First-principles data

compound & case & functional & remark & binding energy to a neighbouring Mo vacancy (positive if they attract) [eV] & barrier to hop into a neighbouring Mo vacancy [eV] & activation energy of the vacancy hop relative to Mo's own (barrier difference less binding) [eV] \\
\hline
W_Mo in a-Mo2C & site-averaged & RPBE on r2SCAN geometries & not checked against measurements; a learned potential made the glass; sites were chosen for an easy hop of the host's atom & -0.02 & 0.97 & 0.17 \\